Simulation summary

formula	symmetry	case	functional	remark	result
Al4NP2Sb	Pmm2	on the lattice of Ga4NP2Sb	HSE06	-	density of states within about 0.2 eV of the Fermi level 0.044 states/eV per atom
MnPt$_{2}$Sb	I4/mmm, tetragonal	-	PBEsol	-	density of states within about 0.2 eV of the Fermi level 0.562 states/eV per atom; mean Fermi velocity 4.578 10⁵ m/s; spin polarisation near the Fermi level -17.43 %; shear modulus (Hill average) 34.68 GPa; Young's modulus (Hill average) 97.35 GPa; elastic constant C11 200.4 GPa
IrIn$_{4}$	Im$\bar{3}$m, cubic	-	HSEsol	doubtful	density of states within about 0.2 eV of the Fermi level 0.647 states/eV per atom
ScRh$_{4}$Ga$_{3}$	R$\bar{3}$m, rhombohedral	-	HISS	-	density of states within about 0.2 eV of the Fermi level 0.181 states/eV per atom
Ni$_{3}$Al$_{3}$Si	R$\bar{3}$m, rhombohedral	-	r2SCAN	-	density of states within about 0.2 eV of the Fermi level 0.319 states/eV per atom; shear modulus (Hill average) 88.76 GPa; Young's modulus (Hill average) 225.3 GPa; elastic constant C11 305.2 GPa; elastic constant C12 113.3 GPa; elastic constant C13 78.21 GPa
La$_{6}$CoSn$_{2}$	P$\bar{6}$2m, hexagonal	+1.5% biaxial strain in the (0001) plane	LDA	-	density of states within about 0.2 eV of the Fermi level 1.363 states/eV per atom
Li$_{3}$LaAg$_{4}$	R$\bar{3}$m, rhombohedral	-	r2SCAN	-	density of states within about 0.2 eV of the Fermi level 0.418 states/eV per atom
Zr$_{3}$Ti$_{3}$CN$_{2}$	P31m, trigonal	-	r2SCAN+D3(BJ)-ATM	-	density of states within about 0.2 eV of the Fermi level 0.643 states/eV per atom; spin polarisation near the Fermi level 15.81 %; largest spin moment on one atom 0.191 μB